DFT results

Within r2SCAN, tetragonal Au3NiHf2 (space group P4mm) is found to have a nearest neighbours (Hf–Au) of 2.68 Å, a nearest neighbours (Ni–Au) of 2.77 Å and a nearest neighbours (Hf–Ni) of 2.79 Å.
Within r2SCAN+U+rVV10, trigonal MnSrTlBr6 (space group P-3) is found to have a nearest neighbours (Mn–Br) of 2.55 Å, a nearest neighbours (Tl–Br) of 2.81 Å and a nearest neighbours (Sr–Br) of 2.98 Å.
Within r2SCAN, hexagonal Zn2FeTi6 (space group P-62m) is found to have a nearest neighbours (Ti–Fe) of 2.40 Å and a nearest neighbours (Ti–Zn) of 2.73 Å.
Within r2SCAN, CaY2Ru (space group P4/mmm) is found to have a nearest neighbours (Y–Ru) of 2.93 Å and a nearest neighbours (Ca–Ca) of 3.44 Å.
Within r2SCAN, triclinic Al3Ca2Sr7O12F3 (space group P1) is found to have a nearest neighbours (Al–O) of 1.76 Å, a nearest neighbours (Ca–O) of 2.32 Å, a nearest neighbours (Ca–F) of 2.42 Å, a nearest neighbours (Sr–O) of 2.42 Å and a nearest neighbours (Sr–F) of 2.45 Å.
Within r2SCAN, monoclinic PdNb2Se5 (space group C2/m) is found to have a nearest neighbours (Pd–Se) of 2.45 Å and a nearest neighbours (Nb–Se) of 2.58 Å.
Within r2SCAN, monoclinic Ag2CuPd6 (space group C2/m) is found to have a nearest neighbours (Pd–Pd) of 2.67 Å, a nearest neighbours (Pd–Cu) of 2.68 Å and a nearest neighbours (Ag–Ag) of 2.78 Å.
Within r2SCAN+rVV10, rhombohedral UTl8Se6 (space group R-3) is found to have a nearest neighbours (U–Se) of 2.86 Å and a nearest neighbours (Tl–Se) of 2.95 Å.
Within r2SCAN, monoclinic Ag3KSe2 (space group C2/m) is found to have a nearest neighbours (Ag–Se) of 2.60 Å and a nearest neighbours (K–Se) of 3.37 Å.
Within r2SCAN, tetragonal MgYCa (space group I4mm) is found to have a nearest neighbours (Y–Mg) of 3.28 Å and a nearest neighbours (Ca–Mg) of 3.42 Å.
trigonal RhNaRb2Cl6 (space group P-3m1) was studied in r2SCAN+rVV10, where its nearest neighbours (Rh–Cl) equals 2.36 Å, its nearest neighbours (Na–Cl) equals 2.68 Å and its nearest neighbours (Rb–Cl) equals 3.38 Å.
Within r2SCAN, tetragonal In2AgLa3 (space group P4/mmm) is found to have a nearest neighbours (La–Ag) of 3.32 Å and a nearest neighbours (La–In) of 3.41 Å.
Within r2SCAN, Fe3CuSb8 (space group P2/m) is found to have a nearest neighbours (Fe–Sb) of 2.53 Å and a nearest neighbours (Cu–Sb) of 2.67 Å.
monoclinic Sn3FeY3 (space group C2/m) was studied in r2SCAN, where its nearest neighbours (Fe–Sn) equals 2.59 Å, its nearest neighbours (Sn–Sn) equals 3.00 Å and its nearest neighbours (Y–Sn) equals 3.06 Å.
Within r2SCAN, orthorhombic CuPt2Ba2 (space group Immm) is found to have a nearest neighbours (Pt–Cu) of 2.66 Å and a nearest neighbours (Ba–Pt) of 3.28 Å.
triclinic C12H18O4 (space group P-1) was studied in r2SCAN+rVV10, where its nearest neighbours (H–O) equals 1.01 Å, its nearest neighbours (C–H) equals 1.09 Å and its nearest neighbours (C–O) equals 1.21 Å.
Within r2SCAN, monoclinic Sn2Pd2Ba (space group P21/m) is found to have a nearest neighbours (Pd–Sn) of 2.68 Å and a nearest neighbours (Ba–Pd) of 3.26 Å.
Within r2SCAN, hexagonal Pb2BO3F (space group P63/m) is found to have a nearest neighbours (B–O) of 1.38 Å, a nearest neighbours (Pb–O) of 2.26 Å and a nearest neighbours (Pb–F) of 2.48 Å.
Within r2SCAN+rVV10, trigonal BiCaRbCl6 (space group P-31c) is found to have a nearest neighbours (Bi–Cl) of 2.72 Å, a nearest neighbours (Ca–Cl) of 2.73 Å and a nearest neighbours (Rb–Cl) of 3.24 Å.
monoclinic NiCuSe4 (space group C2/m) was studied in r2SCAN, where its nearest neighbours (Cu–Se) equals 2.37 Å and its nearest neighbours (Ni–Se) equals 2.39 Å.
Within r2SCAN+rVV10, trigonal K3AtBr2 (space group P-3m1) is found to have a nearest neighbours (K–Br) of 3.30 Å and a nearest neighbours (K–At) of 3.54 Å.
orthorhombic SnIn4Ag (space group Fddd) was studied in r2SCAN, where its nearest neighbours (Ag–In) equals 3.09 Å and its nearest neighbours (Ag–Sn) equals 3.09 Å.
Within r2SCAN, tetragonal RhMoW (space group I4mm) is found to have a nearest neighbours (Mo–Mo) of 2.71 Å, a nearest neighbours (Rh–Rh) of 2.71 Å and a nearest neighbours (W–W) of 2.71 Å.
Within r2SCAN+rVV10, monoclinic Ga2RaBr8 (space group C2/m) is found to have a nearest neighbours (Ga–Br) of 2.33 Å and a nearest neighbours (Ra–Br) of 3.34 Å.
K2AgNpO6 (space group I4/mmm) was studied in r2SCAN (remark: Its Ag is formally divalent, but has no moment here. Opposed spins weren't tried, and may lie lower and have a far wider gap, so this state and its values may be false), where its nearest neighbours (Np–O) equals 1.86 Å, its nearest neighbours (Ag–O) equals 1.99 Å and its nearest neighbours (K–O) equals 2.90 Å.
Within r2SCAN+rVV10, C6H5NO7PbS (space group P-1) is found to have a nearest neighbours (H–O) of 0.98 Å, a nearest neighbours (H–C) of 1.08 Å, a nearest neighbours (N–O) of 1.23 Å, a nearest neighbours (C–O) of 1.31 Å, a nearest neighbours (C–C) of 1.37 Å and a nearest neighbours (O–S) of 1.45 Å.
monoclinic NpYK2Te4 (space group P2/m) was studied in r2SCAN+rVV10, where its nearest neighbours (Y–Te) equals 3.11 Å, its nearest neighbours (Np–Te) equals 3.16 Å and its nearest neighbours (K–Te) equals 3.46 Å.
Within r2SCAN, CaPd6Al12 (space group R-3m) is found to have a nearest neighbours (Pd–Al) of 2.49 Å and a nearest neighbours (Ca–Al) of 3.23 Å.
Within r2SCAN+rVV10, tetragonal InLa2Sb4 (space group P-4m2) is found to have a nearest neighbours (In–Sb) of 2.88 Å, a nearest neighbours (Sb–Sb) of 3.12 Å and a nearest neighbours (La–Sb) of 3.33 Å.
trigonal HfLi2Br6 (space group P-31m) was studied in r2SCAN+rVV10, where its nearest neighbours (Hf–Br) equals 2.61 Å and its nearest neighbours (Li–Br) equals 2.71 Å.
Tl4PuO5 (space group I4/m) was studied in r2SCAN, where its nearest neighbours (Pu–O) equals 2.01 Å and its nearest neighbours (Tl–O) equals 2.55 Å.
Within r2SCAN, Mg3GaN (space group Pm-3m) is found to have a nearest neighbours (Mg–N) of 2.13 Å and a nearest neighbours (Mg–Ga) of 3.01 Å.